Simulation summary

We ran HSE06 (relaxed in HSE06) on an O vacancy in amorphous InGaZnO4 (168-atom sample no. 1) (remark: a learned potential made the glass; not checked against measurements; the RPA puts such levels lower in energy) and found that its E$_{CBM}$ − ε(+2/0), each charge state in its own ground-state site is -0.10 eV. We ran HSE06 on substitutional N on the O site in amorphous In-Zn-O (In:Zn = 1:3) (site: O, original neighbors: In 2.08 Å, In 2.11 Å, Zn 2.15 Å, In 2.35 Å) (remark: a learned potential made the glass; not checked against measurements, and a related check on crystals missed; the RPA puts such levels lower in energy; one site in one model) and found that its transition level ε(+1/−1) measured down from the CBM is -0.08 eV. When H_i in a-In-Ga-Zn-O (In:Ga:Zn = 1:4:1) (174-atom cell, configuration 5) is calculated with DD-PBE0 (remark: a learned potential made the glass; not checked against measurements), the conduction band minimum minus the (+1/-1) transition level from the lowest formation energy over sites in each charge state (only the hydride included for -1) is -0.18 eV and the E$_{CBM}$ − ε(+1/-1), each charge state in its own ground-state site is -0.05 eV. When an O vacancy in amorphous In-Zn oxide (In:Zn = 5:1) (174-atom sample no. 6) is calculated with HISS (remark: a learned potential made the glass; not checked against measurements), the E$_{CBM}$ − ε(+2/0), each charge state in its own ground-state site is -0.55 eV.